Calculated properties

monoclinic ZrO2 (P21/c), Al on Zr's site; r2SCAN with HSE06 band edges (remark: further charges may be stable); (0/-1) defect level above the top of the valence band: 1.12 eV; (0/-1) defect level below the bottom of the conduction band: 4.09 eV